compound & symmetry & functional & magnetic moment [μB per atom] \\
\hline
LiBSe$_{2}$ & #122 & r2SCAN+rVV10 & 0.00 \\